First-principles data

We ran HSE06 on the carbon interstitial (C_i) in the vicinity of the SiO₂–4H-SiC(112̄0) interface (in amorphous SiO₂, 0.9 Å from interface 1, coordinated by 1 C and 2 Si in charge state +2 and by 1 C and 2 Si in charge state -2) (remark: one site in one model; its depth differs with its charge) and found that its total spin moment in charge state +2 is 0.00 μ_B, its closest-neighbor bond length of the C atom, to another C, charge state +2 is 1.232 Å and its IAO partial charge on C (charge state +2) is -0.19 e. We ran HSE06 on an O vacancy near the interface of amorphous Al2O3 on amorphous InGaZnO4 (5.1 Å into the amorphous Al2O3 from interface 1, at a site bonded to 4 Al) (remark: one site in one model) and found that its total spin moment in charge state 0 is 0.00 μ_B and its smallest Al-Al interatomic distance across the vacant site (charge state 0) is 2.73 Å.